TlCrF6 (R-3) by SOGGA11-X -> calculated electronic band gap 6.1 eV
B5PAs3Sb (R3m), +0.5% biaxial strain in the (0001) plane by PBEsol -> calculated electronic band gap 0.4 eV
InGaSSe (Pmn21), -2% biaxial strain in the (001) plane by GW (G0W0 from PBEsol) -> calculated electronic band gap 2.0 eV
2H-YCuO2 (P63/mmc), -1.5% biaxial strain in the (0001) plane by evGW0@r2SCAN -> calculated electronic band gap 4.1 eV; vs measured: unstrained YCuO2 (phase not stated): optical gap 3.5 eV